DFT results

Formula & Space group & System & Theory & Result \\
\hline
γ-titanium aluminide & - & - & revPBE & elastic constant C$_{33}$ 166 GPa; elastic constant C$_{44}$ 108 GPa; elastic constant C$_{66}$ 41.6 GPa \\
scheelite strontium tungstate & I4$_{1}$/a & at the r2SCAN geometry & HSE06 with spin-orbit coupling & theoretical electronic band gap 6.03 eV \\